DFT results

[PET-MAD-S 1.6 (machine-learned potential)] HfTi2Sb (space group #11): volume = 19.5 Å³/atom
[r2SCAN] Al3AsSb2 (space group #119): volume = 27.2 Å³/atom
[r2SCAN] NaYTl2Cl6 (space group #148): volume = 29.2 Å³/atom
[r2SCAN] ordered PbSe0.8Te0.2 (space group #139): volume = 30.6 Å³/atom